CoFeNi$_{2}$ (F$\bar{4}$3m), P = 9 GPa
functional: TPSS
electronic DOS in a window of about ±0.2 eV centered on the Fermi energy: 1.032 states/eV per atom
mean Fermi speed: 2.397 10⁵ m/s
DOS spin polarization near E$_{F}$: -69.26 %
max. atomic spin moment m$_{s}$: 2.669 Bohr magnetons